Relaxed structures from a DFT study of these cases:
- dicobalt hexacarbonyl tert-butylacetylene adsorbed on bare Co(0001)
- the reaction CCTBA → Co2(CO)5(C6H10)* + CO* (CCTBA = dicobalt hexacarbonyl tert-butylacetylene) on bare Co(0001)
- the reaction CCTBA → C12H9Co2O6* + H* (by C-H scission; CCTBA = dicobalt hexacarbonyl tert-butylacetylene) on bare Co(0001)

They can include metastable forms and reference structures, such as a clean host or a free molecule. Learned potentials proposed many of the starting structures, and made any amorphous part.

A slab (C12Co114H10O6, net moment 198.7 μB), relaxed in r2SCAN+rVV10 with the first 56 atoms held:
142
Lattice="13.0347 0 0 -6.5174 11.2884 0 0 0 27.5" pbc="T T F"
Co 3.724 0.538 6
Co 10.242 0.538 6
Co -0.466 1.344 6
Co 6.052 1.344 6
Co 1.862 2.15 6
Co 8.38 2.15 6
Co 4.19 2.956 6
Co 10.707 2.956 6
Co 0 3.763 6
Co 6.517 3.763 6
Co 2.328 4.569 6
Co 8.845 4.569 6
Co -1.862 5.375 6
Co 4.655 5.375 6
Co 0.466 6.182 6
Co 6.983 6.182 6
Co -3.724 6.988 6
Co 2.793 6.988 6
Co -1.397 7.794 6
Co 5.121 7.794 6
Co 0.931 8.601 6
Co 7.448 8.601 6
Co -3.259 9.407 6
Co 3.259 9.407 6
Co -0.931 10.213 6
Co 5.586 10.213 6
Co -5.121 11.02 6
Co 1.397 11.02 6
Co 5.121 0.269 8.001
Co 11.638 0.269 8.001
Co 0.931 1.075 8.001
Co 7.448 1.075 8.001
Co 3.259 1.881 8.001
Co 9.776 1.881 8.001
Co -0.931 2.688 8.001
Co 5.586 2.688 8.001
Co 1.397 3.494 8.001
Co 7.914 3.494 8.001
Co 3.724 4.3 8.001
Co 10.242 4.3 8.001
Co -0.466 5.107 8.001
Co 6.052 5.107 8.001
Co 1.862 5.913 8.001
Co 8.38 5.913 8.001
Co -2.328 6.719 8.001
Co 4.19 6.719 8.001
Co 0 7.526 8.001
Co 6.517 7.526 8.001
Co -4.19 8.332 8.001
Co 2.328 8.332 8.001
Co -1.862 9.138 8.001
Co 4.655 9.138 8.001
Co 0.466 9.945 8.001
Co 6.983 9.945 8.001
Co -3.724 10.751 8.001
Co 2.793 10.751 8.001
Co -0.459 1.347 10.043
Co 6.06 1.356 10.037
Co 0.008 3.764 10.043
Co 0.474 6.183 10.047
Co -3.733 6.979 10.048
Co 2.796 6.991 10.05
Co -1.394 7.787 10.043
Co 5.116 7.805 10.049
Co 7.446 8.604 10.046
Co -3.254 9.408 10.039
Co -5.125 11.018 10.049
Co 3.717 0.55 10.056
Co 10.238 0.557 10.063
Co 1.88 2.151 10.072
Co 8.381 2.17 10.114
Co 4.197 2.949 10.085
Co 10.702 2.951 10.085
Co 6.537 3.764 10.116
Co 2.34 4.571 10.055
Co 8.84 4.56 10.108
Co -1.866 5.361 10.055
Co 4.67 5.377 10.062
Co 6.973 6.175 10.078
Co 0.931 8.613 10.071
Co 3.254 9.417 10.053
Co -0.917 10.207 10.054
Co 5.582 10.22 10.053
Co 1.386 11.025 10.077
Co 5.095 0.241 11.921
Co -2.315 6.731 11.947
Co 11.633 0.274 11.97
Co 7.402 1.047 12.025
Co 0.925 1.063 11.967
Co 5.567 2.642 12.04
Co -0.889 2.662 11.967
Co 1.395 3.503 11.967
Co 3.73 4.333 11.977
Co 10.306 4.316 12.024
Co -0.435 5.111 11.959
Co 1.878 5.916 11.976
Co 8.384 5.978 12.002
Co 4.2 6.723 11.971
Co 0.005 7.511 11.967
Co 6.486 7.563 11.965
Co 2.341 8.322 11.969
Co -4.197 8.355 11.954
Co -1.879 9.126 11.956
Co 4.645 9.154 11.975
Co 6.973 9.95 11.974
Co -3.741 10.737 11.96
Co 2.819 10.762 11.972
Co 3.223 1.861 12.068
Co 9.775 1.879 12.106
Co 6.043 5.1 12.101
Co 0.451 9.902 12.054
Co 7.928 3.507 12.268
C 7.363 4.986 13.547
C 9.474 3.165 13.571
C 7.373 0.172 13.657
C 4.711 2.526 13.688
O 10.216 3.967 14.124
O 8.045 5.873 14.052
Co 8.221 1.847 14.215
O 3.742 2.079 14.239
Co 6.268 3.554 14.242
O 0.533 10.452 14.227
C 9.437 0.933 15.067
C 5.299 4.643 15.194
C 6.669 2.002 15.378
O 10.235 0.3 15.589
C 7.503 2.981 15.715
H 6.013 1.255 15.803
O 4.662 5.37 15.807
H 9.231 5.179 16.122
H 7.594 5.69 16.541
H 10.06 2.88 16.801
C 8.431 5.064 16.851
C 8.014 3.602 16.996
C 9.221 2.796 17.493
H 8.974 1.742 17.629
H 5.994 4.035 17.719
H 8.785 5.425 17.818
C 6.884 3.491 18.035
H 6.612 2.449 18.209
H 9.536 3.198 18.459
H 7.222 3.923 18.979

A slab (C12Co114H10O6, net moment 198.7 μB), relaxed in r2SCAN+rVV10 with the first 56 atoms held:
142
Lattice="13.0347 0 0 -6.5174 11.2884 0 0 0 27.5" pbc="T T F"
Co 3.724 0.538 6
Co 10.242 0.538 6
Co -0.466 1.344 6
Co 6.052 1.344 6
Co 1.862 2.15 6
Co 8.38 2.15 6
Co 4.19 2.956 6
Co 10.707 2.956 6
Co 0 3.763 6
Co 6.517 3.763 6
Co 2.328 4.569 6
Co 8.845 4.569 6
Co -1.862 5.375 6
Co 4.655 5.375 6
Co 0.466 6.182 6
Co 6.983 6.182 6
Co -3.724 6.988 6
Co 2.793 6.988 6
Co -1.397 7.794 6
Co 5.121 7.794 6
Co 0.931 8.601 6
Co 7.448 8.601 6
Co -3.259 9.407 6
Co 3.259 9.407 6
Co -0.931 10.213 6
Co 5.586 10.213 6
Co -5.121 11.02 6
Co 1.397 11.02 6
Co 5.121 0.269 8.001
Co 11.638 0.269 8.001
Co 0.931 1.075 8.001
Co 7.448 1.075 8.001
Co 3.259 1.881 8.001
Co 9.776 1.881 8.001
Co -0.931 2.688 8.001
Co 5.586 2.688 8.001
Co 1.397 3.494 8.001
Co 7.914 3.494 8.001
Co 3.724 4.3 8.001
Co 10.242 4.3 8.001
Co -0.466 5.107 8.001
Co 6.052 5.107 8.001
Co 1.862 5.913 8.001
Co 8.38 5.913 8.001
Co -2.328 6.719 8.001
Co 4.19 6.719 8.001
Co 0 7.526 8.001
Co 6.517 7.526 8.001
Co -4.19 8.332 8.001
Co 2.328 8.332 8.001
Co -1.862 9.138 8.001
Co 4.655 9.138 8.001
Co 0.466 9.945 8.001
Co 6.983 9.945 8.001
Co -3.724 10.751 8.001
Co 2.793 10.751 8.001
Co 3.71 0.525 10.043
Co -0.469 1.339 10.048
Co 6.041 1.347 10.048
Co 8.375 2.159 10.041
Co 4.191 2.945 10.045
Co 10.713 2.965 10.045
Co 8.847 4.57 10.046
Co -1.845 5.38 10.048
Co 7.444 8.591 10.046
Co -0.944 10.208 10.034
Co -5.126 11.015 10.049
Co 1.404 11.019 10.044
Co 10.237 0.542 10.054
Co 1.851 2.168 10.063
Co 0.012 3.764 10.059
Co 6.501 3.774 10.103
Co 2.323 4.589 10.115
Co 4.657 5.364 10.066
Co 0.509 6.187 10.113
Co 6.968 6.168 10.075
Co -3.722 6.984 10.052
Co 2.796 6.997 10.07
Co -1.374 7.786 10.066
Co 5.123 7.814 10.055
Co 0.929 8.598 10.056
Co -3.264 9.396 10.052
Co 3.271 9.415 10.1
Co 5.577 10.201 10.074
Co 7.449 1.092 11.939
Co 3.235 1.833 11.939
Co 0.426 9.986 11.93
Co 5.099 0.248 11.952
Co 11.652 0.268 11.96
Co 0.916 1.056 11.969
Co 9.782 1.918 11.951
Co 5.597 2.629 12.025
Co -0.937 2.685 11.962
Co 7.947 3.519 11.973
Co 3.734 4.224 12.014
Co 10.254 4.314 11.967
Co -0.457 5.102 11.967
Co 8.382 5.906 11.967
Co -2.334 6.716 11.968
Co 4.229 6.739 11.965
Co -0.013 7.51 12.047
Co 6.557 7.531 12.001
Co -4.189 8.322 11.978
Co 2.276 8.388 12.019
Co -1.88 9.13 11.963
Co 6.973 9.941 11.968
Co -3.74 10.731 11.975
Co 2.779 10.821 12.02
Co 1.372 3.487 12.062
Co 6.041 5.093 12.164
Co 4.631 9.16 12.17
Co 1.999 5.967 12.327
C 5.38 7.108 13.538
C 5.388 3.976 13.61
C 2.508 4.549 13.581
C 1.451 7.368 13.586
H 6.545 7.42 13.614
C 3.393 9.58 13.621
O 1.727 3.79 14.147
Co 4.196 5.333 14.121
Co 3.265 7.786 14.135
O 3.03 10.622 14.144
O 5.765 2.95 14.151
O 0.374 7.461 14.163
C 4.927 7.024 14.842
H 7.018 8.836 15.053
H 7.512 6.304 15.167
C 3.978 4.637 15.698
C 2.613 8.167 15.699
H 5.556 9.479 15.815
C 6.358 8.744 15.919
C 6.944 6.309 16.102
C 5.785 7.322 16.068
H 6.581 5.295 16.28
O 3.819 4.086 16.685
O 2.074 8.469 16.659
H 6.94 8.996 16.808
H 7.632 6.571 16.909
C 5.03 7.258 17.395
H 4.436 6.352 17.5
H 4.376 8.117 17.526
H 5.752 7.275 18.214

A slab (C12Co114H10O6, net moment 200.2 μB), relaxed in r2SCAN+rVV10 with the first 56 atoms held:
142
Lattice="13.0347 0 0 -6.5174 11.2884 0 0 0 27.5" pbc="T T F"
Co 3.724 0.538 6
Co 10.242 0.538 6
Co -0.466 1.344 6
Co 6.052 1.344 6
Co 1.862 2.15 6
Co 8.38 2.15 6
Co 4.19 2.956 6
Co 10.707 2.956 6
Co 0 3.763 6
Co 6.517 3.763 6
Co 2.328 4.569 6
Co 8.845 4.569 6
Co -1.862 5.375 6
Co 4.655 5.375 6
Co 0.466 6.182 6
Co 6.983 6.182 6
Co -3.724 6.988 6
Co 2.793 6.988 6
Co -1.397 7.794 6
Co 5.121 7.794 6
Co 0.931 8.601 6
Co 7.448 8.601 6
Co -3.259 9.407 6
Co 3.259 9.407 6
Co -0.931 10.213 6
Co 5.586 10.213 6
Co -5.121 11.02 6
Co 1.397 11.02 6
Co 5.121 0.269 8.001
Co 11.638 0.269 8.001
Co 0.931 1.075 8.001
Co 7.448 1.075 8.001
Co 3.259 1.881 8.001
Co 9.776 1.881 8.001
Co -0.931 2.688 8.001
Co 5.586 2.688 8.001
Co 1.397 3.494 8.001
Co 7.914 3.494 8.001
Co 3.724 4.3 8.001
Co 10.242 4.3 8.001
Co -0.466 5.107 8.001
Co 6.052 5.107 8.001
Co 1.862 5.913 8.001
Co 8.38 5.913 8.001
Co -2.328 6.719 8.001
Co 4.19 6.719 8.001
Co 0 7.526 8.001
Co 6.517 7.526 8.001
Co -4.19 8.332 8.001
Co 2.328 8.332 8.001
Co -1.862 9.138 8.001
Co 4.655 9.138 8.001
Co 0.466 9.945 8.001
Co 6.983 9.945 8.001
Co -3.724 10.751 8.001
Co 2.793 10.751 8.001
Co 3.719 0.537 10.063
Co 10.239 0.539 10.061
Co -0.468 1.343 10.064
Co 6.048 1.344 10.063
Co 1.858 2.149 10.064
Co 8.377 2.15 10.066
Co 4.186 2.955 10.065
Co 10.704 2.955 10.066
Co -0.004 3.761 10.064
Co 6.514 3.762 10.064
Co 2.324 4.567 10.064
Co 8.841 4.568 10.065
Co -1.866 5.373 10.064
Co 4.652 5.373 10.063
Co 0.462 6.179 10.062
Co 6.98 6.181 10.064
Co -3.728 6.986 10.064
Co 2.79 6.985 10.061
Co -1.402 7.793 10.065
Co 5.118 7.792 10.064
Co 0.926 8.598 10.058
Co 7.445 8.599 10.064
Co -3.262 9.405 10.066
Co 3.257 9.405 10.057
Co -0.937 10.211 10.062
Co 5.584 10.212 10.063
Co -5.124 11.018 10.064
Co 1.392 11.021 10.058
Co 5.115 0.272 11.983
Co 11.639 0.268 11.986
Co 0.927 1.076 11.991
Co 7.445 1.074 11.986
Co 3.254 1.88 11.99
Co 9.775 1.883 11.993
Co -0.932 2.688 11.99
Co 5.582 2.688 11.99
Co 1.394 3.492 11.99
Co 7.911 3.495 11.99
Co 3.721 4.297 11.99
Co 10.239 4.3 11.991
Co -0.468 5.104 11.988
Co 6.048 5.105 11.988
Co 1.859 5.908 11.987
Co 8.376 5.912 11.989
Co -2.332 6.717 11.988
Co 4.188 6.717 11.986
Co -0.005 7.521 11.981
Co 6.513 7.523 11.99
Co -4.195 8.331 11.988
Co 2.325 8.326 11.976
Co -1.869 9.137 11.996
Co 4.654 9.138 11.983
Co 0.457 9.947 11.975
Co 6.981 9.945 11.989
Co -3.73 10.752 11.989
Co 2.797 10.756 11.971
H 1.879 9.457 13.958
H 0.341 6.856 14.747
H 2.932 6.652 14.792
C 1.848 9.455 15.05
O -1.916 9.361 15.29
O 6.97 1.753 15.419
O 10.255 1.513 15.503
O 5.521 8.826 15.457
C -0.902 9.7 15.698
C 7.04 0.67 15.776
C 0.357 6.652 15.824
C 4.554 9.308 15.831
C 9.997 0.458 15.858
C 2.849 6.459 15.867
H 2.731 5.382 16.009
H 0.305 5.569 15.961
C 1.76 8.649 16.118
H 3.78 6.765 16.346
H -0.532 7.096 16.274
Co 0.635 10.261 16.321
Co 3.087 10.087 16.39
C 1.642 7.196 16.467
C 1.597 6.976 17.977
C 0.306 10.269 18.074
H 1.506 5.91 18.197
C 3.329 10.049 18.157
H 0.744 7.489 18.423
H 2.508 7.344 18.453
O 0.102 10.266 19.197
O 3.479 10.015 19.288

A slab (C12Co114H10O6, net moment 200.3 μB), relaxed in r2SCAN+rVV10 with the first 56 atoms held:
142
Lattice="13.0347 0 0 -6.5174 11.2884 0 0 0 27.5" pbc="T T F"
Co 3.724 0.538 6
Co 10.242 0.538 6
Co -0.466 1.344 6
Co 6.052 1.344 6
Co 1.862 2.15 6
Co 8.38 2.15 6
Co 4.19 2.956 6
Co 10.707 2.956 6
Co 0 3.763 6
Co 6.517 3.763 6
Co 2.328 4.569 6
Co 8.845 4.569 6
Co -1.862 5.375 6
Co 4.655 5.375 6
Co 0.466 6.182 6
Co 6.983 6.182 6
Co -3.724 6.988 6
Co 2.793 6.988 6
Co -1.397 7.794 6
Co 5.121 7.794 6
Co 0.931 8.601 6
Co 7.448 8.601 6
Co -3.259 9.407 6
Co 3.259 9.407 6
Co -0.931 10.213 6
Co 5.586 10.213 6
Co -5.121 11.02 6
Co 1.397 11.02 6
Co 5.121 0.269 8.001
Co 11.638 0.269 8.001
Co 0.931 1.075 8.001
Co 7.448 1.075 8.001
Co 3.259 1.881 8.001
Co 9.776 1.881 8.001
Co -0.931 2.688 8.001
Co 5.586 2.688 8.001
Co 1.397 3.494 8.001
Co 7.914 3.494 8.001
Co 3.724 4.3 8.001
Co 10.242 4.3 8.001
Co -0.466 5.107 8.001
Co 6.052 5.107 8.001
Co 1.862 5.913 8.001
Co 8.38 5.913 8.001
Co -2.328 6.719 8.001
Co 4.19 6.719 8.001
Co 0 7.526 8.001
Co 6.517 7.526 8.001
Co -4.19 8.332 8.001
Co 2.328 8.332 8.001
Co -1.862 9.138 8.001
Co 4.655 9.138 8.001
Co 0.466 9.945 8.001
Co 6.983 9.945 8.001
Co -3.724 10.751 8.001
Co 2.793 10.751 8.001
Co 3.721 0.536 10.064
Co 10.239 0.536 10.065
Co -0.468 1.342 10.063
Co 6.047 1.34 10.061
Co 1.858 2.148 10.064
Co 8.378 2.148 10.062
Co 4.184 2.956 10.062
Co 10.704 2.954 10.066
Co -0.003 3.761 10.063
Co 6.514 3.76 10.057
Co 2.324 4.567 10.066
Co 8.844 4.567 10.061
Co -1.865 5.374 10.064
Co 4.648 5.375 10.061
Co 0.462 6.18 10.063
Co 6.98 6.183 10.055
Co -3.726 6.989 10.062
Co 2.789 6.987 10.066
Co -1.399 7.793 10.063
Co 5.116 7.793 10.065
Co 0.928 8.599 10.064
Co 7.446 8.6 10.064
Co -3.262 9.405 10.065
Co 3.256 9.405 10.064
Co -0.935 10.211 10.065
Co 5.583 10.211 10.064
Co -5.124 11.018 10.064
Co 1.394 11.016 10.062
Co 5.117 0.268 11.991
Co 11.637 0.266 11.989
Co 0.928 1.073 11.99
Co 7.445 1.07 11.981
Co 3.253 1.879 11.988
Co 9.775 1.875 11.992
Co -0.932 2.685 11.987
Co 5.579 2.686 11.978
Co 1.391 3.493 11.99
Co 7.911 3.492 11.977
Co 3.718 4.299 11.991
Co 10.243 4.301 11.99
Co -0.466 5.106 11.988
Co 6.043 5.112 11.966
Co 1.858 5.912 11.99
Co 8.378 5.918 11.975
Co -2.328 6.719 11.987
Co 4.185 6.721 11.993
Co -0.003 7.524 11.989
Co 6.514 7.525 11.984
Co -4.192 8.333 11.992
Co 2.325 8.33 11.991
Co -1.864 9.138 11.989
Co 4.654 9.138 11.99
Co 0.464 9.942 11.988
Co 6.98 9.944 11.99
Co 2.791 10.746 11.987
Co -3.728 10.75 11.989
H 7.113 4.14 13.94
H 9.108 1.824 14.624
H 10.139 4.224 14.649
C 7.165 4.088 15.03
O 6.028 0.485 15.357
O -4.045 7.369 15.403
O 3.353 3.935 15.49
O 4.66 6.968 15.584
C 6.061 1.561 15.745
C 9.367 1.764 15.689
C 10.354 4.06 15.712
H 10.382 1.367 15.768
H -1.695 3.595 15.787
C 4.405 3.655 15.834
C 8.236 6.601 15.79
C 5.585 6.381 15.906
C 7.943 3.735 16.062
H 8.685 1.057 16.165
H -2.64 5.031 16.206
C 9.293 3.149 16.348
Co 6.059 3.208 16.344
Co 7.042 5.463 16.383
C 9.552 3.021 17.848
H 10.537 2.581 18.021
C 5.994 2.91 18.101
C 7.233 5.669 18.145
H 8.806 2.379 18.319
H 9.525 3.997 18.335
O 5.963 2.723 19.227
O 7.365 5.794 19.272

A slab (C12Co114H10O6, net moment 199.3 μB), relaxed in r2SCAN+rVV10 with the first 56 atoms held:
142
Lattice="13.0347 0 0 -6.5174 11.2884 0 0 0 27.5" pbc="T T F"
Co 3.724 0.538 6
Co 10.242 0.538 6
Co -0.466 1.344 6
Co 6.052 1.344 6
Co 1.862 2.15 6
Co 8.38 2.15 6
Co 4.19 2.956 6
Co 10.707 2.956 6
Co 0 3.763 6
Co 6.517 3.763 6
Co 2.328 4.569 6
Co 8.845 4.569 6
Co -1.862 5.375 6
Co 4.655 5.375 6
Co 0.466 6.182 6
Co 6.983 6.182 6
Co -3.724 6.988 6
Co 2.793 6.988 6
Co -1.397 7.794 6
Co 5.121 7.794 6
Co 0.931 8.601 6
Co 7.448 8.601 6
Co -3.259 9.407 6
Co 3.259 9.407 6
Co -0.931 10.213 6
Co 5.586 10.213 6
Co -5.121 11.02 6
Co 1.397 11.02 6
Co 5.121 0.269 8.001
Co 11.638 0.269 8.001
Co 0.931 1.075 8.001
Co 7.448 1.075 8.001
Co 3.259 1.881 8.001
Co 9.776 1.881 8.001
Co -0.931 2.688 8.001
Co 5.586 2.688 8.001
Co 1.397 3.494 8.001
Co 7.914 3.494 8.001
Co 3.724 4.3 8.001
Co 10.242 4.3 8.001
Co -0.466 5.107 8.001
Co 6.052 5.107 8.001
Co 1.862 5.913 8.001
Co 8.38 5.913 8.001
Co -2.328 6.719 8.001
Co 4.19 6.719 8.001
Co 0 7.526 8.001
Co 6.517 7.526 8.001
Co -4.19 8.332 8.001
Co 2.328 8.332 8.001
Co -1.862 9.138 8.001
Co 4.655 9.138 8.001
Co 0.466 9.945 8.001
Co 6.983 9.945 8.001
Co -3.724 10.751 8.001
Co 2.793 10.751 8.001
Co -0.466 1.344 10.045
Co 4.648 5.372 10.05
Co 6.978 6.175 10.034
Co 2.783 6.987 10.049
Co 0.93 8.609 10.048
Co -0.921 10.223 10.041
Co 3.714 0.528 10.062
Co 10.249 0.544 10.058
Co 6.055 1.349 10.053
Co 1.857 2.136 10.053
Co 8.38 2.162 10.061
Co 4.187 2.951 10.055
Co 10.701 2.965 10.055
Co -0.003 3.757 10.053
Co 6.516 3.762 10.057
Co 2.322 4.56 10.055
Co 8.833 4.593 10.077
Co -1.868 5.382 10.064
Co 0.463 6.178 10.051
Co -3.727 6.986 10.107
Co -1.402 7.784 10.055
Co 5.112 7.799 10.059
Co 7.454 8.601 10.094
Co -3.256 9.414 10.061
Co 3.271 9.413 10.061
Co 5.608 10.199 10.097
Co -5.132 10.988 10.117
Co 1.404 11.031 10.054
Co -1.799 9.147 11.938
Co 5.142 0.285 11.963
Co 11.646 0.261 11.974
Co 0.898 1.071 11.98
Co 7.452 1.091 11.981
Co 3.252 1.897 11.971
Co 9.766 1.891 11.982
Co -0.937 2.683 11.975
Co 5.584 2.686 11.982
Co 1.395 3.479 11.975
Co 7.914 3.519 11.989
Co 3.715 4.292 11.979
Co 10.22 4.29 11.971
Co -0.453 5.083 11.966
Co 6.044 5.087 11.965
Co 1.854 5.898 11.973
Co -2.267 6.697 12.043
Co 4.149 6.678 11.969
Co 0.024 7.518 11.965
Co 6.474 7.461 11.974
Co 2.307 8.332 11.959
Co 4.599 9.159 12.035
Co 0.482 9.96 11.974
Co -3.692 10.791 12.041
Co 2.788 10.777 11.974
Co 8.337 5.967 12.13
Co -4.102 8.368 12.063
Co 6.992 9.897 12.264
C -3.77 7.006 13.521
C 5.838 8.286 13.553
C -4.557 9.671 13.575
O 4.75 8.547 14.049
O -2.731 6.738 14.111
Co 7.636 8.034 14.073
O -3.865 10.471 14.186
H 5.648 10.693 14.888
H 0.711 0.019 15.417
O 8.756 4.247 15.411
O 4.383 5.841 15.457
C 8.125 5.176 15.617
C 5.46 6.155 15.669
C -4.621 8.072 15.84
C 6.269 10.92 15.757
Co 7.147 6.618 16.033
C 7.188 8.579 15.953
H -3.587 8.217 16.112
H 12.284 0.417 16.327
H 4.438 8.904 16.33
C 6.445 9.69 16.66
C 5.071 9.227 17.155
H -4.756 10.473 17.54
H 4.575 10.056 17.665
C 7.121 6.413 17.772
H 5.168 8.403 17.864
C -5.723 10.089 17.868
H -6.232 10.867 18.441
H 7.481 9.237 18.528
O 7.106 6.283 18.908

A slab (C12Co114H10O6, net moment 198.4 μB), relaxed in r2SCAN+rVV10 with the first 56 atoms held:
142
Lattice="13.0347 0 0 -6.5174 11.2884 0 0 0 27.5" pbc="T T F"
Co 3.724 0.538 6
Co 10.242 0.538 6
Co -0.466 1.344 6
Co 6.052 1.344 6
Co 1.862 2.15 6
Co 8.38 2.15 6
Co 4.19 2.956 6
Co 10.707 2.956 6
Co 0 3.763 6
Co 6.517 3.763 6
Co 2.328 4.569 6
Co 8.845 4.569 6
Co -1.862 5.375 6
Co 4.655 5.375 6
Co 0.466 6.182 6
Co 6.983 6.182 6
Co -3.724 6.988 6
Co 2.793 6.988 6
Co -1.397 7.794 6
Co 5.121 7.794 6
Co 0.931 8.601 6
Co 7.448 8.601 6
Co -3.259 9.407 6
Co 3.259 9.407 6
Co -0.931 10.213 6
Co 5.586 10.213 6
Co -5.121 11.02 6
Co 1.397 11.02 6
Co 5.121 0.269 8.001
Co 11.638 0.269 8.001
Co 0.931 1.075 8.001
Co 7.448 1.075 8.001
Co 3.259 1.881 8.001
Co 9.776 1.881 8.001
Co -0.931 2.688 8.001
Co 5.586 2.688 8.001
Co 1.397 3.494 8.001
Co 7.914 3.494 8.001
Co 3.724 4.3 8.001
Co 10.242 4.3 8.001
Co -0.466 5.107 8.001
Co 6.052 5.107 8.001
Co 1.862 5.913 8.001
Co 8.38 5.913 8.001
Co -2.328 6.719 8.001
Co 4.19 6.719 8.001
Co 0 7.526 8.001
Co 6.517 7.526 8.001
Co -4.19 8.332 8.001
Co 2.328 8.332 8.001
Co -1.862 9.138 8.001
Co 4.655 9.138 8.001
Co 0.466 9.945 8.001
Co 6.983 9.945 8.001
Co -3.724 10.751 8.001
Co 2.793 10.751 8.001
Co -0.466 1.347 10.047
Co -0.013 3.768 10.046
Co 2.31 4.561 10.031
Co 4.662 5.364 10.044
Co -3.728 6.978 10.049
Co 2.793 6.969 10.032
Co 5.127 7.787 10.044
Co 0.918 8.58 10.046
Co 7.459 8.598 10.049
Co 3.261 9.403 10.032
Co 5.592 10.211 10.047
Co -5.117 11.018 10.049
Co 3.72 0.544 10.054
Co 10.235 0.542 10.066
Co 6.075 1.346 10.091
Co 1.859 2.149 10.052
Co 8.364 2.144 10.149
Co 4.193 2.944 10.058
Co 10.691 2.945 10.06
Co 6.515 3.751 10.104
Co 8.816 4.537 10.083
Co -1.88 5.373 10.052
Co 0.443 6.196 10.069
Co 6.977 6.167 10.053
Co -1.401 7.811 10.122
Co -3.246 9.402 10.065
Co -0.934 10.214 10.058
Co 1.398 11.029 10.08
Co 3.679 4.335 11.921
Co 4.185 6.733 11.948
Co 2.35 8.29 11.918
Co 5.086 0.321 11.994
Co 11.681 0.259 11.962
Co 0.93 1.082 11.968
Co 3.222 1.896 12.012
Co 9.833 1.886 12.037
Co -0.918 2.69 11.964
Co 1.381 3.498 11.969
Co 10.216 4.309 11.968
Co -0.486 5.094 11.968
Co 6.031 5.17 12.017
Co 1.844 5.902 11.957
Co 8.383 5.899 11.963
Co -2.368 6.715 11.991
Co 6.542 7.544 11.96
Co -4.169 8.345 11.977
Co 4.702 9.12 11.953
Co 0.479 9.89 11.979
Co 7.004 9.946 11.973
Co -3.748 10.737 11.979
Co 2.882 10.685 11.979
Co 5.526 2.733 12.084
Co -0.009 7.487 12.083
Co -1.858 9.212 12.129
Co 7.852 3.454 12.224
Co 7.497 0.955 12.255
C 4.555 1.499 13.478
C 1.437 10.757 13.523
C 8.382 2.098 13.609
C -0.683 8.909 13.615
H 3.563 2.087 13.681
C 6.142 3.865 13.669
O 2.525 10.517 14.036
O 9.475 2.011 14.149
O -0.368 7.849 14.147
Co -0.335 10.726 14.09
Co 6.566 2.177 14.208
O 5.871 4.941 14.16
H 2.267 0.568 14.736
C 5.006 0.929 14.675
H 3.178 2.909 15.345
H -3.397 10.402 15.282
C 2.836 0.132 15.563
C 0.191 10.219 15.676
C 4.082 0.972 15.906
C 7.012 2.521 15.857
C 3.65 2.42 16.201
H 2.176 0.079 16.431
H 4.497 3.033 16.513
O 0.692 9.81 16.618
O 7.354 2.804 16.911
H 2.918 2.417 17.011
H -1.732 10.599 17.122
C 4.698 0.394 17.178
H 5.677 0.817 17.398
H 4.044 0.62 18.022
